Computed values

- ZrSn2Se6, sheet: DFT (PBE) (remark: doubtful: the gap is so narrow that the bands may be inverted) CBM effective mass 0.49 mₑ
- aluminum antimonide: r2SCAN meta-GGA CBM effective mass 0.33 mₑ [experiment: electron mass 0.3 m_e (approximate)]